Simulation summary

## vacuum-separated ZrO2 (001) slab containing 6 cation planes and constructed from the non-centrosymmetric orthorhombic structure (space group Pca2_1), polar axis c, with 1 × (O²⁻ added on the positive face and O²⁻ taken off on the negative face) per 27 Å² cell, faces named by its polarization as cut
r2SCAN+rVV10 results
remark: not checked against measurements; the film left that phase as it relaxed, and what it became depends on the search
interlayer spacing between cation layers 1 and 2 (numbered from the positively polarized surface): 2.634 Å
interlayer spacing between cation layers 2 and 3 (numbered from the positively polarized surface): 2.629 Å
interlayer spacing between cation layers 3 and 4 (numbered from the positively polarized surface): 2.631 Å
interlayer spacing between cation layers 4 and 5 (numbered from the positively polarized surface): 2.642 Å
interlayer spacing between cation layers 5 and 6 (numbered from the positively polarized surface): 2.657 Å